Simulation summary

LiCu3SiS4 in Pnma by r2SCAN+rVV10 => average volume per atom 16 Å³/atom
PbTiO4 in P-42_1m by r²SCAN => average volume per atom 12 Å³/atom
NaSrAlTeO6 in I-4 by r²SCAN => average volume per atom 11 Å³/atom
NiScF7 in P21 by r2SCAN+U => average volume per atom 11 Å³/atom